Calculated properties

With r2SCAN+rVV10, we obtain for Rb4Pb2Ti3O7 (space group P-1, no. 2) a density ρ of 4.74 g/cm³, an E_compound − E_competing phases of 35 meV/atom and an E_coh per atom of 5.12 eV atom⁻¹.